| Formula | Symmetry | Case | Functional | Remark | Result |
|---|---|---|---|---|---|
| BiI2Br | C2/m | - | r2SCAN+rVV10 | without LO-TO splitting | highest zone-center phonon frequency 151 cm⁻¹ |
| Mo2Hg2O7 | No. 2 | - | r²SCAN | - | electronic permittivity 5.39; ionic permittivity 10.2; refractive index 2.32; birefringence 0.539; reflectance below the gap 0.158; electronic polarisability 23.6 Å³ per formula unit |
| CrNaGe2O6 | No. 15 | T = 600 K | r2SCAN+U | - | lattice thermal conductivity within one 100 nm grain (a) 1.9 W/(m K); lattice thermal conductivity within one 100 nm grain (b) 2.1 W/(m K); lattice thermal conductivity within one 100 nm grain (c) 2.8 W/(m K) |
| RbYSeO3Cl2 | No. 2 | negative charge carriers (e⁻) | r2SCAN with spin–orbit coupling | The electrons are so heavy that they may hop rather than move in bands, which the calculation assumes | highest power factor over relaxation time (300 K) 13 ×10¹⁰ W/(m K² s); highest power factor over relaxation time (600 K) 20 ×10¹⁰ W/(m K² s); highest power factor over relaxation time (900 K) 22 ×10¹⁰ W/(m K² s) |